| formula | space group | case | method | remark | result |
|---|---|---|---|---|---|
| zinc-blende GaAs | F-43m | Se on As's site next to interstitial H, charge +1, spin 1/2, about C3v symmetry, nucleus: Se with 1 H at 1.76 Å and 3 Ga at 2.52 to 2.53 Å, part of the defect and with the most spin | HSE | this charge is never the stable one | net spin on the atom (in its Voronoi cell) 0.373 electrons; net s spin on the atom (in its PAW sphere) 0.015 electrons; net p spin on the atom (in its PAW sphere) 0.247 electrons; net d spin on the atom (in its PAW sphere) 0.003 electrons |
| Ge | - | carbon-vacancy complex (V_Ge–C_Ge), at the measured lattice, charge -2, spin 1, about Cs symmetry, nucleus: Ge with 3 Ge at 2.49 to 2.52 Å, 4.19 Å from the atom with the most spin, mean of 2 alike | PBEsol on HSE06 geometries | - | net spin on the atom (in its Voronoi cell) 0.134 electrons |
| 4H-SiC | P6_3mc | magnesium-gallium pair (Mg_Si–Ga_Si), 4H polytype, charge -1, spin 1, on the hexagonal site of Si and the quasi-cubic site of Si, about C1 symmetry, nucleus: Si with 4 C at 1.85 to 1.89 Å, 5.02 Å from the atom with the most spin | DD-PBE0 on HSE06 geometries | the ground state is unsure | net spin on the atom (in its Voronoi cell) 0.003 electrons |
| monoclinic HfO2 | - | vanadium-on-hafnium substitution, charge 0, spin 1/2, about C1 symmetry, nucleus: Hf with 7 O at 2.03 to 2.26 Å, 3.19 Å from the atom with the most spin | HSE | - | net spin on the atom (in its Voronoi cell) 0.001 electrons; net d spin on the atom (in its PAW sphere) 0.001 electrons |
| Si | - | tin-gold pair (Sn_Si–Au_Si), charge 0, spin 1/2, about Cs symmetry, nucleus: Si with 4 Si at 2.36 Å, 3.82 Å from the atom with the most spin, mean of 2 alike | PBEsol on HSE06 geometries | - | net spin on the atom (in its Voronoi cell) 0.030 electrons |
| HfSiO4 | I41/amd | F on O's site next to F on O's site, charge +1, spin 1/2, about C2 symmetry, nucleus: Hf with 8 O at 2.11 to 2.27 Å, 3.66 Å from the atom with the most spin, mean of 2 alike | DD-PBE0 on HSE06 geometries | this charge is never the stable one | net spin on the atom (in its Voronoi cell) 0.005 electrons |
| ordered Hf0.5Zr0.5O2 | Pc | lanthanum-lanthanum pair (La_Zr–La_Hf), polar orthorhombic phase, Hf and Zr in alternate (001) planes, charge -1, spin 1/2, about C1 symmetry, nucleus: Hf with 7 O at 1.99 to 2.23 Å, 2.21 Å from the atom with the most spin | DD-PBE0 on HSE06 geometries | this charge is never the stable one; the defect's images may have set the spin's place | net spin on the atom (in its Voronoi cell) -0.017 electrons |
| rutile TiO2 | P42/mnm | Tc on Ti's site, charge -1, spin 1, about D2h symmetry, nucleus: Ti with 6 O at 1.86 to 2.05 Å, 2.84 Å from the atom with the most spin, mean of 2 alike | r2SCAN on HSE06 geometries | - | net spin on the atom (in its Voronoi cell) -0.051 electrons |
| zircon (ZrSiO4) | - | phosphorus-fluorine pair (P_Si–F_O), charge -1, spin 1/2, about C1 symmetry, nucleus: Zr with 7 O at 2.14 to 2.33 Å and 1 F at 2.18 Å, with the most spin | r2SCAN on HSE06 geometries | this charge is never the stable one | net spin on the atom (in its Voronoi cell) 0.345 electrons |
| cassiterite (SnO2) | - | cadmium-on-tin substitution, charge -1, spin 1/2, about C2h symmetry, nucleus: Cd with 6 O at 2.15 to 2.23 Å, part of the defect, 2.15 Å from the atom with the most spin | HSE | - | net spin on the atom (in its Voronoi cell) 0.144 electrons; net s spin on the atom (in its PAW sphere) -0.018 electrons; net p spin on the atom (in its PAW sphere) -0.019 electrons; net d spin on the atom (in its PAW sphere) 0.172 electrons |
| zinc-blende GaP | F-43m | Zn on Ga's site next to a vacancy of P, charge +1, spin 1/2, about C3v symmetry, nucleus: Ga with 4 P at 2.36 to 2.39 Å, 3.7 Å from the atom with the most spin, mean of 3 alike | r2SCAN on HSE06 geometries | this charge is never the stable one | net spin on the atom (in its Voronoi cell) 0.008 electrons |
| monoclinic ZrO2 | P2_1/c | yttrium-on-zirconium substitution, charge +1, spin 1, about C1 symmetry, nucleus: Y with 7 O at 2.17 to 2.37 Å, part of the defect, 2.37 Å from the atom with the most spin | r2SCAN on HSE06 geometries | a lower, rearranged state exists | net spin on the atom (in its Voronoi cell) -0.007 electrons |
| α-quartz SiO2 | - | sodium-carbon pair (Na_i–C_O), charge 0, spin 1/2, about C1 symmetry, nucleus: Si with 3 O at 1.61 to 1.64 Å and 1 C at 1.82 Å, 1.82 Å from the atom with the most spin | DD-PBE0 on HSE06 geometries | - | net spin on the atom (in its Voronoi cell) 0.016 electrons |
| alpha-Al2O3 | R-3c | tantalum interstitial defect, charge +1, spin 1, about S6 symmetry, nucleus: Al with 6 O at 1.82 to 2.01 Å, 2.87 Å from the atom with the most spin, mean of 6 alike | DD-PBE0 on HSE06 geometries | - | net spin on the atom (in its Voronoi cell) 0.010 electrons |
| hexagonal La2O3 | P-3m1 | scandium-on-lanthanum substitution, charge +1, spin 1/2, about Cs symmetry, nucleus: La with 7 O at 2.34 to 2.80 Å, 2.8 Å from the atom with the most spin, mean of 2 alike | DD-PBE0 on HSE06 geometries | - | net spin on the atom (in its Voronoi cell) -0.005 electrons |
| beta-Si3N4 | - | rhodium interstitial defect, charge -2, spin 1/2, about C3h symmetry, nucleus: Si with 4 N at 1.77 to 1.85 Å and 1 Rh at 2.47 Å, 2.47 Å from the atom with the most spin, mean of 3 alike | HSE | this charge is never the stable one | net spin on the atom (in its Voronoi cell) 0.061 electrons; net s spin on the atom (in its PAW sphere) 0.004 electrons; net p spin on the atom (in its PAW sphere) 0.016 electrons; net d spin on the atom (in its PAW sphere) 0.010 electrons |